{"compound": "Bi₃SbSe₆", "system": "two-dimensional (2D) nanosheet, +2% in-plane uniaxial strain perpendicular to the shortest lattice vector, other dimensions fixed", "method": "DFT-PBE", "electron affinity χ [eV]": 4.9}
{"compound": "ZnTeO₄", "system": "two-dimensional (2D) nanosheet", "method": "DFT-PBE", "electron affinity χ [eV]": 6.0}